V3Cr2Al2 [R-3m] / PBEsol / electronic density of states near the Fermi level (within about 0.2 eV) 0.939 states/eV per atom / spin polarisation of the electronic states near the Fermi level 21.07 % / GH 77.37 GPa / Young's modulus E in the Hill approximation 200.7 GPa / elastic stiffness constant C11 289.5 GPa / elastic stiffness constant C12 118.5 GPa
(1 0 0) MgNi5 surface [Cmmm], film thickness 10.7 Å / PBEsol / electronic density of states near the Fermi level (within about 0.2 eV) 1.437 states/eV per atom / spin polarisation of the electronic states near the Fermi level -66.16 % / highest spin moment of any atom 0.640 μB
(1 0 1) Ti4Ru5Al surface [P4/mmm], film thickness 11.9 Å / r2SCAN / electronic density of states near the Fermi level (within about 0.2 eV) 0.353 states/eV per atom
(0 0 1) NbCuTe2 surface [P21/m], film thickness 13.8 Å / HSE06 / electronic density of states near the Fermi level (within about 0.2 eV) 0.202 states/eV per atom
Nb3V3Pt2 [R32] / HSE06 / electronic density of states near the Fermi level (within about 0.2 eV) 0.998 states/eV per atom
(0 0 1) Pd8Al surface [I4/mmm], film thickness 3.9 Å / HSE06 / electronic density of states near the Fermi level (within about 0.2 eV) 0.622 states/eV per atom
(0001) D024 TiNi3 surface, film thickness 18.5 Å / LDA (VWN) / electronic density of states near the Fermi level (within about 0.2 eV) 0.401 states/eV per atom
HfPt2 [I4/mmm] / r2SCAN / electronic density of states near the Fermi level (within about 0.2 eV) 0.500 states/eV per atom / mean magnitude of the group velocity on the Fermi surface 4.587 10⁵ m/s
(11-20) LaRhGe surface [P63/mmc], film thickness 4.2 Å / optB88-vdW / electronic density of states near the Fermi level (within about 0.2 eV) 0.792 states/eV per atom
(1 0 0) ErPt surface [Pnma], film thickness 3.5 Å / WC / electronic density of states near the Fermi level (within about 0.2 eV) 9.234 states/eV per atom / spin polarisation of the electronic states near the Fermi level -95.54 % / highest spin moment of any atom 2.433 μB
SrPt2ZnGe, (100) film, roughly 9 angstroms thick, using the ordered phase's crystallographic axes, outermost platinum atoms replaced by iridium / BEEF-vdW (remark: doubtful) / electronic density of states near the Fermi level (within about 0.2 eV) 0.406 states/eV per atom
(0 1 0) Zr6N5O surface [C2/m], film thickness 14.5 Å / PBEsol / electronic density of states near the Fermi level (within about 0.2 eV) 0.495 states/eV per atom